Computed values

compound  symmetry  system  functional  remark  result
adsorbate-free Ta (110) facet  -  C atom (bonded to 2 C and N, and to Ta of the surface) of intact adsorbed aniline, adsorption density 0.81 nm⁻²  r²SCAN on r²SCAN+rVV10 geometries  -  ground-state QTAIM charge of C 0.17 e; Bader charge of C with the core hole (hole charge included) -0.90 e; Bader electrons gained by the adsorbate upon core-hole creation (overestimates the charge transfer) 0.89
reaction Ru(Me-amd)2(CO)2* → Ru(Me-amd)2(CO)* + CO* on Al-terminated RuAl(100) precovered with 1.9 CH3CH(CH2)CH3 per nm²  -  1.61 nm² cell, Me-amd: N,N'-dimethylacetamidinate  RPBE//rev-vdW-DF2  the saddle has no imaginary mode on a rigid slab; DFT didn't follow the whole path; the reactant is unbound in this method, so this means little  forward barrier E_a,fwd, referenced to the adsorbed reactant 0.70 eV
amorphous In-Zn-O with In:Zn = 1:3  -  Zn atom (bonded to 4 O and 1 H; to 5 O without the defect; 2.13 Å from the defect) at an O vacancy holding two H (charge 0; as two H on metals; the missing O was bonded to 1 In and 3 Zn; nearest metals In at 2.0 Å, Zn at 2.1 Å, Zn at 2.1 Å, Zn at 2.3 Å and In at 3.3 Å)  HSE06 on r²SCAN geometries  such values missed their lab check; a learned potential made the glass  ⁶⁷Zn quadrupolar coupling constant C_Q -19.9 MHz
gas-phase abstraction Si(CH3)3(N(CH3)2) + Cl → Si(CH3)3(N(CH2)(CH3)) + HCl  -  -  PBE0-D3(BJ)//ωB97X-D3(BJ)  -  enthalpy change of the reaction at 298 K -58.3 kJ/mol
H-terminated Si(100)-(2×1) (one H per dimer atom)  -  band of the bend of SiH bonded to three Si (10 modes per cell) at the reacting site before the step Si-H* + Ir(acac)3 → Si-Ir(acac)2* + Hacac, supercell cross-section 1.2 nm²  GGA-PBEsol  -  harmonic band position averaged over modes with intensities as weights 585 1/cm
gas-phase abstraction reaction of O atoms with SiH3N(CH3)2 to give SiH3N(CH2)(CH3) and OH  -  -  ωB97M-V//ωB97X-D3(BJ)  -  Eckart κ(T) for the highest transition state at T = 100 °C 1; Eckart κ(T) for the highest transition state at T = 200 °C 1; Eckart κ(T) for the highest transition state at T = 300 °C 1; Eckart κ(T) for the highest transition state at T = 400 °C 1
hydroxylated monoclinic ZrO2(-111), with 2.3 terminal OH, 2.3 bridging OH and 2.3 H2O per nm²  -  etch step *Zr + *OH + HF(g) + NH3(g) → *Zr-F + H2O(g) + NH3(g) (HF turning OH into H2O, with NH3 as the proton's relay), 1.33 nm² cell  RPBE//r²SCAN+rVV10  not checked against measurements; a better way to the gas may need less; the product is barely a minimum  E_des (both gaseous products together) 0.76 eV
CH3OH on Cp-precovered Ru(0001) (1.3 Cp/nm²)  -  cell cross-section 1.59 nm^2  optB88-vdW//rev-vdW-DF2  the same calculation in rev-vdW-DF2 missed its lab check on clean surfaces; the clean surface's cell may differ in width  E_ads − E_ads(clean surface), positive if weaker 0.06 eV
tetragonal rutile SnO2  -  Ca atom occupying a Sn lattice site, total magnetization (μB): 3 for q = +1, 2 for q = 0  r²SCAN  the spin is unsure; a lower electronic state was found; one charge would lose its carrier to a band; such values missed their lab check  relaxation energy in charge state +1, from the equilibrium geometry of charge state 0 0.32 eV; dimensionless Huang–Rhys coupling constant S for the defect relaxing in charge state +1 from its charge 0 geometry 6.2; effective vibrational quantum ħΩ at charge +1 along the generalized coordinate Q between charge states +1 and 0 16 meV; relaxation energy in charge state 0, from the equilibrium geometry of charge state +1 0.39 eV; dimensionless Huang–Rhys coupling constant S for the defect relaxing in charge state 0 from its charge +1 geometry 10; effective vibrational quantum ħΩ at charge 0 along the generalized coordinate Q between charge states +1 and 0 16 meV
the first transition state in the aqueous cleavage of the In-As bond of In(OH)2(H2O)-AsH2 (a cluster model of InAs) by acid hydrolysis with H3O⁺  -  1 further explicit water, etchant at 1 mol/L, hydrolysis; at this point: 3 H transfers  B3LYP-D4/C-PCM  -  indium–arsenic separation along the bond to the leaving group 2.576 Å; imaginary frequency magnitude 1014 1/cm
β-Si3N4(0001) with a NH2 coverage of 6.0 nm⁻² and a NH coverage of 6.0 nm⁻²  -  etch step (*N)2Si(OH)2 + H3PO4(g) → (*N)Si(OH)2(OPO(OH)2)···*NH (H3PO4 adding across the Si-N back bond; once the site has reacted with 1 H2O; the site also has a dative bond to *NH2), 1.50 nm^2 surface supercell  HSE06-D3(BJ)//r²SCAN+rVV10  not checked against measurements  reaction energy from the separated reactants to the product -0.76 eV
La2Si2O7 in the amorphous state  -  reaction Si-O + H2 → Si-H + H-O of one molecule with one Si-O bond, for cleavage of one typical Si–O bond of length 1.61 Å, Si center bound to 4 O, departing O bound to 1 Si and 2 La, angles at O of 95° and 139° to the bond  PBE0-D3(BJ) on r²SCAN+rVV10 geometries  barely checked against measurements; a learned potential made the glass; other bonds change too; probably about 0.2 eV too low, to judge by coupled cluster on molecules; the search is unsure in glasses with a metal; the attacked bond doesn't fully break  TS energy (relative to the isolated molecule and bare glass) 2.45 eV
zinc-blende ZnS  F-43m  H–Al defect pair (H(i)–Al(Zn)), charge 0, atom: S with 1 Al at 2.32 Å and 3 Zn at 2.34 to 2.37 Å, 2.3 Å from the defect  PBEsol ΔSCF on r²SCAN geometries  such values missed their lab check, which had only other elements  S 2p core-level binding energy shift from the defect-free crystal 0.04 eV
OsAl  Pm-3m  Y on Os's site  PBEsol on r²SCAN geometries  not checked against measurements  dissolution energy of Y with elemental bulk Y and Os as reference states 1.30 eV
amorphous In-Ga-O with In:Ga = 3:1  -  O atom (neighbours Ga at 1.85 Å (which has 4 O), Ga at 1.88 Å (5 O), In at 2.30 Å (6 O), In at 2.44 Å (6 O)), quenched structure 8, no defects, broadening of 1 eV, energy axis shifted so the ZnO peak matches experiment  LAK with a full core hole on r²SCAN geometries  not checked against measurements; a learned potential made the glass  O K-edge XAS peak cross-section (1st of 4 peaks) 1.22 Mb; σ_abs at O K-edge peak 2 of 4 0.68 Mb; O K-edge absorption cross section at the 3rd of 4 peaks 0.82 Mb; absolute height of the 4th of 4 oxygen K-edge XAS peaks 0.38 Mb
subsurface oxygen occupying an interstitial position in Ir(111)  -  15.5 O/nm² adlayer (9 per cell), weakest-bound atom placed in its most stable position at most 2.15 Å beneath the surface, all others adsorbed  rev-vdW-DF2  this method missed its lab check on pure metals; metastable, as a structure with a displaced host atom lies lower; reference state: metastable, as a structure with a displaced host atom lies lower  energy relative to adsorbed O 1.23 eV
AlH(CH3)2 on Al-precovered (17.2 nm⁻²), Al-terminated Al3Ta(110)  -  cell cross-section 1.4 nm^2  r²SCAN+rVV10//rev-vdW-DF2  the same calculation in rev-vdW-DF2 missed its lab check on clean surfaces  E_ads (negative if bound) -1.25 eV; E_ads − E_ads(clean surface), positive if weaker 0.71 eV
dissociation of adsorbed Si3H8 into adsorbed SiH3SiHSiH3 and adsorbed H on Ni-terminated δ-Ni2Si(100), axes ordered b < a < c, at a CO precoverage of 5.7 nm⁻²  -  cell cross-section 1.05 nm^2  harmonic transition-state theory on rev-vdW-DF2  this method missed its lab check on clean surfaces' barriers; the layer rearranges into a higher form than its reference, and a lower one may exist; it may split as it lands  log10 of the forward rate coefficient in s⁻¹ at 200 °C 8.7; log10 of the forward rate coefficient in s⁻¹ at 300 °C 9.5; log10 of the forward rate coefficient in s⁻¹ at 400 °C 10.0
V_Si–H complex near the interface of HfO2 on Si(001)  -  d = 3.1 Å into Si, interface 1: upper Si(001)/HfO2  r²SCAN  one site in one model; a metastable level in HSE06; the passivant doesn't stay bonded at the defect; includes a wider rearrangement of the stack; the defect moves or rebonds away from this site; its depth differs with its charge; the same calculation in HSE06 missed its lab check  (+1/0) charge transition level above the Si VBM 0.30 eV
anion-doped polar o-HfO2 with 3.12% of the anion sites occupied by N and 1.56% of the O sites vacant as charge compensation  -  (001) film at 0% biaxial strain, Hf32O61N2 cell, lowest unconstrained path found for polarization reversal in 32 formula units  r²SCAN  not checked against measurements; the path passes a structure below both polar states  barrier height for polarization switching 42.9 meV per formula unit
In-Ga-Zn oxide (amorphous, 3:1:2 metal atomic ratio)  -  In atom (bonded to 6 O; to 5 O without the defect; 3.75 Å from the defect) at an O vacancy (charge 0; the missing O was bonded to 4 In; nearest metals In at 2.0 Å, In at 2.1 Å, In at 2.2 Å, In at 2.6 Å and Ga at 3.5 Å)  HSE06 on r²SCAN geometries  such values missed their lab check, which had only other elements; a learned potential made the glass; includes a lasting rearrangement of the glass  ¹¹⁵In quadrupole coupling C_Q (eQV_zz/h) -213 MHz
In-Ga-Zn oxide (amorphous, 2:3:1 metal atomic ratio)  -  O atom (bonded to 4 Ga; 2.63 Å from the defect) at an O vacancy (charge 0; the missing O was bonded to 1 In, 2 Ga and 1 Zn; nearest metals In at 1.6 Å, Ga at 1.7 Å, Ga at 2.3 Å, Zn at 2.8 Å and Ga at 3.4 Å)  LAK on r²SCAN geometries  such values missed their lab check; a learned potential made the glass; the sign means little, as η is near 1  ¹⁷O NMR quadrupolar coupling parameter C_Q 3.37 MHz
bare TiC(100)  -  ordered monolayer of the phosphonic acid C4H11O3P (R-PO(OH)2 → RPO3H* + ½ H2, R = butyl), 3.06 molecules per nm², 2 per cell  rev-vdW-DF2  this kind of calculation missed its lab check; such changes were mostly too negative  work function shift relative to the uncoated surface -0.14 eV
individual tungsten atom adsorbed on Mo(110) bearing a (2×1) adlayer of oxygen in threefold-coordinated hollows at half-monolayer coverage  -  with any surface reaction taken into account  r²SCAN+rVV10  this method missed its lab check; it reacts with the surface, and a lower structure may well be missing  adatom binding energy E_b, free-atom reference (positive = bound) 5.80 eV